Simulation summary

compound & space group & theory & volume per atom [Å^3/atom] \\
\hline
Al2Cu2TeSeS2 & P1, triclinic & DFT-PBEsol & 20.8 \\